DFT results

According to DFT (PBEsol), the (11-20) surface of Rh4Co (space group R-3m) (7.9 Å film) has an electronic density of states near the Fermi level (within about 0.2 eV) of 1.545 states/eV per atom, a DOS spin polarization near E_F of -5.23 % and a largest on-site spin moment of 1.958 μ_B.
According to DD-r²SCANH, a neutral vacant oxygen site (site 4 of 6) in triclinic RbMnO2 (space group #2) (calculated in a cell of 24 atoms) (remark: not the ground state; doubtful: a missing or small moment may come from starting with too little spin, or none) has a total magnetic moment per cell of 24 μ_B and a largest on-site spin moment of 3.928 μ_B.
According to r2SCAN meta-GGA, a phosphorus dopant on a tellurium site (site 2 of 3) in monoclinic Sc3SiTe2 (space group #12) (on 1 of 12 sublattice sites) has an a-axis lattice constant of 7.025 angstrom, a length of lattice vector b of 12.10 angstrom, a c-axis lattice parameter of 7.047 angstrom, an avg. dopant–NN distance (6 neighbors) of 2.765 angstrom and a change in average atomic volume of -1.650 %.
At the HSE03 level, a (1 1 0) slab of cubic IrCoCuAl (space group #216) (d_slab = 4.1 Å) shows an electronic density of states near the Fermi level (within about 0.2 eV) of 0.378 states/eV per atom, a DOS spin polarization near E_F of -7.44 % and a largest on-site spin moment of 2.003 μ_B.
At the DFT (PBEsol) level, an indium dopant on a germanium site in rhombohedral Li2BaCd2Ge2 (space group #166) (on 1 of 8 sublattice sites) shows an electronic density of states near the Fermi level (within about 0.4 eV) of 0.313 states/eV per atom.
According to r2SCAN meta-GGA, tetragonal Ti2WRh (space group #123) has a volume of 15.3 A^3/atom.
At the r2SCAN meta-GGA level, a neutral vacant carbon site in trigonal Nb4V2CN5 (space group #156) (48-atom host supercell, chemical potentials taken from the elemental phases) shows a defect formation energy of 1.50 eV.
According to r²SCAN+D3(BJ), a sheet of Ta2Se (space group P4/nmm) (2 layers) has a workfunction of 3.66 eV.
At the r2SCAN meta-GGA level, a neutral vacant hafnium site (next to 3 Hf, 1 Mo and 12 V) in monoclinic Hf3V8Mo (space group #8) (calculated in a cell of 36 atoms) shows an average outward breathing displacement of the defect's nearest neighbours of 0.087 angstrom and a maximum host-atom displacement Δr_max of 0.218 angstrom.
At the r2SCAN meta-GGA level, a ruthenium dopant on a lead site in rock-salt PbSe (space group #225) (on 1 of 16 sublattice sites) shows a substitution energy E_sub of 3.07 eV.
At the r²SCAN+SOC level, a neutral vacant zirconium site in cubic ZrAuCu4 (space group #216) (24-atom host supercell, chemical potentials taken from the elemental phases) shows a defect formation energy of 3.31 eV.
At the vdW-DF-cx level, a neutral Ag vacancy in Ru6IrAg (space group P4/mmm) (32-atom cell, from the pure elements) (remark: doubtful: it includes the strain energy of another functional's geometry) shows a defect formation energy of 1.69 eV.
At the OFR2 level, Sc4Ga2Ge3O15 (space group Cc) (remark: doubtful: it includes the strain energy of another functional's geometry) shows a formation enthalpy of -2.56 eV per atom.
At the DFT (PBEsol) level, a hafnium dopant on a palladium site in kotulskite (PdTe) (space group #194) (on 1 of 16 sublattice sites) shows a substitution energy E_sub of -0.39 eV.
According to PBEsol+DMFT, In substituting for Mo in ZrMo2VS8 (space group Imm2) (1 in 4) has a largest lasting magnetic moment of any d shell in the paramagnetic regime of 0.883 μ_B and a largest instantaneous d-shell moment m_inst of 1.898 μ_B.
According to DFT (PBEsol), monoclinic TeSe3O8 (space group #5) has a bulk modulus of 31 GPa.
At the HSEsol level, a (100) film of Ba2TaAs3 (about 13 Å thick (on the ordered crystal's own axes), with P for the outermost As) shows a workfunction of 2.02 eV.
At the optB88-vdW level, Zr5AgIn4 (space group P4/mmm) shows an electronic density of states near the Fermi level (within about 0.2 eV) of 0.664 states/eV per atom.
At the DFT (PBEsol) level, CaMg2S3 (space group P-3m1) shows an electron effective mass of 0.47 m₀.
At the r²SCAN+D3(BJ) level, monoclinic ordered Zr0.5Ti0.5Se0.25S1.75 (space group #8) shows a theoretical density of 3.785 g/cm³, an average nearest-neighbor distance of 2.467 angstrom, an a-axis lattice constant of 11.62 angstrom, a length of lattice vector b of 7.120 angstrom, a c-axis lattice parameter of 8.472 angstrom and a β (conventional cell) of 133.3 degrees.
At the r²SCAN+SOC level, MgZn2SSe2 (space group I-4m2) (remark: doubtful: it includes the strain energy of another functional's geometry) shows a formation enthalpy of -1.08 eV per atom.
According to HSE06 hybrid DFT, rhombohedral Ti3TaC2N2 (space group #166) (remark: doubtful: it includes the strain energy of another functional's geometry) has a formation enthalpy of -1.38 eV per atom.
According to r2SCAN meta-GGA, Hf substituting for Ca in orthorhombic CaZrO3 (space group Pnma) (1 in 8) has a calculated largest energy gap near the Fermi level of 4.788 eV and a calculated gap between the highest occupied and lowest unoccupied levels of 0.000 eV.
According to r²SCAN+D3(BJ), a 2D sheet of monoclinic HfSnPtSe6 (space group #8) (layer count 2) has an ionization potential (IP) of 5.89 eV.